DFT results

Q: What does HSE give for NaSrBr2Cl (Cmcm, #63)?
A: The computed band gap is 5.7 eV.